formula & symmetry & case & theory & remark & result \\
\hline
Hf7TiC8 & R-3m & W substituting for Hf (site 2 of 4), 1 in 21 & SG4 & - & mean density of states in a window of roughly ±0.4 eV centred on E$_{F}$ 0.180 states/eV per atom \\
Ag$_{2}$Cr$_{2}$O$_{7}$ & P$\bar{1}$, triclinic & chromium-site tungsten (WCr) (site 1 of 2), 1 in 8 & DFT-r2SCAN & doubtful: the cells may differ in a second way, such as a distortion that only some of them made, so their differences needn't come from the stated change & energy of substitution -1.00 eV \\
LaRuPdSi$_{2}$ & I$\bar{4}$m2, tetragonal & - & r2SCAN+rVV10+SOC & - & mean density of states in a window of roughly ±0.4 eV centred on E$_{F}$ 0.521 states/eV per atom \\
Ti$_{2}$TaWAl$_{8}$ & Pm, monoclinic & - & DFT-r2SCAN & - & lattice parameter along the a axis 3.901 angstrom; lattice parameter b 7.895 angstrom; length of lattice vector c 6.363 angstrom; ρ$_{calc}$ 6.022 g/cm³; average nearest-neighbor distance ⟨d$_{NN}$⟩ 2.690 angstrom; mean interatomic distance between tungsten and its 12 nearest neighbouring atoms 2.811 angstrom \\
Ti$_{3}$RhPt$_{2}$ & - & (110) film, about 8 Å thick ({110} on the underlying tetragonal axes), with Au for the outermost Pt & DFT-PBEsol & - & work function φ 4.43 eV \\
PbCd$_{3}$Se$_{2}$Te$_{2}$(010) surface & Amm2, orthorhombic & 15.1 Å film & MS-PBEl & doubtful: it includes the strain energy of another functional's geometry & γ$_{surf}$ 0.09 J m⁻² \\
FeRh$_{2}$Al$_{8}$(001) surface & Immm, orthorhombic & 10.7 Å film & r2SCAN+rVV10 & not the ground state; doubtful: the k-mesh, or the interpolation on it, may be too coarse & work function φ 4.66 eV \\
WMoIrRh & Pmmm, orthorhombic & neutral tungsten vacancy (VW), 32-atom cell, from the pure elements & DFT (LDA) & doubtful: it includes the strain energy of another functional's geometry & defect formation enthalpy ΔH$_{f}$ 3.77 eV \\
Mg3Y3Pd2Au & - & (10-10) film, about 13 Å thick (on the ordered crystal's own axes), with Sc for the outermost Y & DFT-PBEsol & - & work function φ 3.44 eV \\
RbZnInAs$_{2}$ & C2/m, monoclinic & - & SG4 & - & hole eff. mass (directional harmonic avg.) 0.579 m_e \\
HfZrN$_{2}$ & P$\bar{6}$m2, hexagonal & neutral nitrogen vacancy (VN), 48-atom cell, from the pure elements & PET-OMat-S (machine-learned potential) & - & defect formation enthalpy ΔH$_{f}$ 3.42 eV \\
Ti$_{2}$Al & I4/mmm, tetragonal & neutral hydrogen interstitial (H$_{i}$), 27-atom cell & DFT (LDA) & - & mean density of states in a window of roughly ±0.4 eV centred on E$_{F}$ 0.910 states/eV per atom \\
WTiSi$_{3}$C$_{5}$ & P3m1, trigonal & - & LAK & doubtful: the cell's symmetry or starting geometry may have kept it from a lower structure & mean density of states in a window of roughly ±0.4 eV centred on E$_{F}$ 0.278 states/eV per atom \\
Sr$_{2}$Cu$_{3}$Al$_{6}$(10$\bar{1}$0) surface & P$\bar{6}$2m, hexagonal & 20.1 Å film & DFT-r2SCAN & - & work function φ 2.94 eV \\
C11b Cr$_{2}$Al & I4/mmm, tetragonal & - & DFT (LDA) & - & mean density of states in a window of roughly ±0.4 eV centred on E$_{F}$ 0.782 states/eV per atom \\
AgRh$_{5}$Se$_{8}$ & I$\bar{4}$m2, tetragonal & neutral rhodium vacancy (VRh) (6-fold site), 28-atom cell & rev-vdW-DF2 & - & mean density of states in a window of roughly ±0.4 eV centred on E$_{F}$ 0.567 states/eV per atom \\
VMoPt$_{4}$Si$_{6}$ & Pm, monoclinic & neutral silicon vacancy (Vac$_{Si}$) (site 5 of 6), 24-atom cell, from the pure elements & DFT-r2SCAN & - & defect formation enthalpy ΔH$_{f}$ 3.06 eV \\
SrOs$_{2}$O$_{6}$ & P$\bar{3}$1m, trigonal & - & DFT-r2SCAN & - & modulus of rigidity (Hill average) 36.00 GPa; E$_{Hill}$ 96.85 GPa; elastic stiffness coefficient c$_{11}$ 216.0 GPa; elastic stiffness coefficient c$_{12}$ 148.8 GPa; elastic stiffness coefficient c$_{13}$ 65.81 GPa; elastic stiffness coefficient c$_{33}$ 92.85 GPa \\
durangite (NaAlAsO$_{4}$F) & - & neutral helium interstitial (He$_{i}$), 32-atom cell, from the pure elements & DFT-HSE06 & doubtful: it includes the strain energy of another functional's geometry & defect formation enthalpy ΔH$_{f}$ 1.02 eV \\
Sc2InC & R-3m & - & DFT-r2SCAN & - & lattice parameter along the a axis 3.350 angstrom; length of lattice vector c 22.96 angstrom \\
2H-barium nickel trioxide & - & Br replacing O, x_Br = 8.33% & DFT-r2SCAN & - & net spin magnetic moment per cell 1 μB; maximum atom-resolved spin moment 0.808 μB \\
HCoOCl(11$\bar{2}$0) surface & P6$_{3}$mc, hexagonal & 6.6 Å film & DFT-HSE06 & - & VBM depth below vacuum 7.89 eV \\
HfPtSe$_{3}$Te & C2/m, monoclinic & sheet, 1 layer & r2SCAN+D3(BJ) & - & mean density of states in a window of roughly ±0.2 eV centred on E$_{F}$ 0.183 states/eV per atom \\
NaCl-type NpAs & - & - & DFT-r2SCAN & - & calculated bandgap energy 0.00 eV \\
Ag$_{3}$BrI$_{2}$(100) surface & Imm2, orthorhombic & 11.3 Å film & DFT-r2SCAN & - & calculated bandgap energy 1.99 eV \\
Nb$_{2}$CSb(11$\bar{2}$0) surface & R$\bar{3}$m, rhombohedral & 6.5 Å film & r2SCAN+SOC & - & work function φ 4.05 eV \\
LaZnGa$_{3}$ & P$\bar{1}$, triclinic & neutral gallium vacancy (VGa) (5-fold site), 30-atom cell & DFT-HSE06 & - & mean density of states in a window of roughly ±0.4 eV centred on E$_{F}$ 0.281 states/eV per atom \\
HfNb$_{2}$MoC$_{4}$(010) surface & C2/m, monoclinic & 4.7 Å film & DFT-r2SCAN & - & γ$_{surf}$ 3.24 J m⁻² \\
KTaO$_{3}$ & Pm$\bar{3}$m, cubic & - & DFT-r2SCAN & doubtful: two programs disagree under PBEsol & reflectivity at 589 nm 16.07 %; k at 193 nm 1.625 \\
SrAg$_{6}$Zn$_{6}$ & C2/m, monoclinic & zinc-site gold (AuZn) (site 1 of 2), 1 in 12 & HISS & - & mean density of states in a window of roughly ±0.4 eV centred on E$_{F}$ 0.284 states/eV per atom \\
Hf$_{2}$ZrTiSe$_{8}$ & P2, monoclinic & sheet, 2 layers & r2SCAN+D3(BJ) & - & electron affinity 5.29 eV \\
SnGe & P$\bar{4}$m2, tetragonal & tin-site manganese (MnSn) (site 1 of 2), 1 in 16 & LAK & - & mean density of states in a window of roughly ±0.4 eV centred on E$_{F}$ 0.161 states/eV per atom; spin polarization P close to the Fermi level 13.24 %; net spin magnetic moment per cell 4.156 μB; maximum atom-resolved spin moment 4.094 μB \\